| Crystal | Space group | Theory | Result |
|---|---|---|---|
| YZr2RhPt2Zn3 | Amm2, no. 38 | DFT-r2SCAN | bare intraband plasma frequency ħω_p 3.61 eV; smallest eigenvalue of the unscreened plasma frequency tensor 3.15 eV; energy of the lowest plasmon mode 14.48 eV; total solar absorptance of an opaque surface 41 %; luminous transmittance of a 10 nm thick film 25 %; energy width ΔE of the hyperbolic window 0.00 eV |
| palladium tetrafluoride (PdF4) | P2/c, no. 13 | r2SCAN+rVV10 shifted to the HSE06 gap | refractive index n at 23° from [100] (λ = 589 nm) 1.83; n_b(589 nm) 1.92; refractive index n for 589 nm light polarised at 21° to the c axis 2.03 |
| Zn2NCl | Pna21, no. 33 | r2SCAN + SOC | spin splitting ΔE_VB 0.00 meV; conduction-band spin splitting 0.00 meV |
| Tl3RuBr2F6 | C2/m, no. 12 | DFT-HSE06 | calculated band gap 0.00 eV |
| V3Ir5 | Cmmm | DFT-r2SCAN | formation enthalpy -0.54 eV/atom |
| Ni3As | I-4 | DFT-r2SCAN | electronic density of states at the Fermi level N(E_F) 0.51 per eV per atom |
| HgAsP | P-1, no. 2 | r2SCAN+rVV10 | plasma energy 4.34 eV; r.m.s. Fermi speed 7.52 ×10⁵ m/s; ρ_0 × λ 21.7 ×10⁻¹⁶ Ω m²; min. plasma freq. 3.46 eV; largest principal plasma frequency 5.17 eV; product of resistivity and electron mean free path along the most favourable axis 16.3 ×10⁻¹⁶ Ω m² |
| Rb2Ag3Cl5 | C2/m | r2SCAN+rVV10 | average Bader volume of Rb 26.5 Å³; average Bader volume of Ag 19.5 Å³; average Bader volume of Cl 29.2 Å³ |